{"formula": "elementary step BH2OC(CH3)(CHC(CH3)(O))* → BHOC(CH3)(CHC(CH3)(O))* + H* over the Mo(111) slab", "xc": "harmonic transition-state theory on r2SCAN+rVV10//rev-vdW-DF2", "remark": "the same calculation in rev-vdW-DF2 missed its lab check on barriers; a lower, chelated state may have been missed", "log10 of the forward rate constant in s⁻¹ (200 °C)": 13.0, "log10 of the forward rate constant in s⁻¹ (300 °C)": 13.1, "log10 of the forward rate constant in s⁻¹ (400 °C)": 13.1}
{"formula": "Ir(acac)(CO)2* → Ir(CO)2* + acac* step on iridium (211) precovered with 2.2 Si per nm²", "case": "1.82 nm² cell, acac: acetylacetonate", "xc": "harmonic transition-state theory on optB88-vdW//rev-vdW-DF2", "remark": "the same calculation in rev-vdW-DF2 missed its lab check on clean surfaces' barriers; the saddle has no imaginary mode on a rigid slab; may be too fast, as any rise to the separated fragments isn't counted", "log10 of the forward rate constant in s⁻¹ (200 °C)": 7.1, "log10 of the forward rate constant in s⁻¹ (300 °C)": 8.4, "log10 of the forward rate constant in s⁻¹ (400 °C)": 9.3, "log10 of the reaction probability per collision from the gas (300 °C)": 0.0}
{"formula": "the reaction HI* → H* + I* on Ru(0001) precovered with 1.9 (MeCp) per nm²", "case": "1.59 nm² cell", "xc": "harmonic transition-state theory on optB88-vdW//rev-vdW-DF2", "remark": "the same calculation in rev-vdW-DF2 missed its lab check on clean surfaces' barriers", "log10 of the forward rate constant in s⁻¹ (200 °C)": 10.6, "log10 of the forward rate constant in s⁻¹ (300 °C)": 11.0, "log10 of the forward rate constant in s⁻¹ (400 °C)": 11.2, "log10 of the backward rate constant in s⁻¹ (300 °C, per site at unit coverages)": -8.7}
{"formula": "the reaction Rh(EtCp)(cod)* + H* → Rh(cod)* + EtCpH* on Rh(100)", "case": "EtCpH: 1-ethylcyclopentadiene, cod: 1,5-cyclooctadiene", "xc": "harmonic transition-state theory on rev-vdW-DF2", "remark": "this method missed its lab check on barriers; an adsorbed state has a lower form, perhaps behind a barrier; the program warned about an electronic state; only an estimate, as no saddle converged", "log10 of the forward rate constant in s⁻¹ (200 °C, per site at unit coverages)": 3.0, "log10 of the forward rate constant in s⁻¹ (300 °C, per site at unit coverages)": 4.7, "log10 of the forward rate constant in s⁻¹ (400 °C, per site at unit coverages)": 5.9}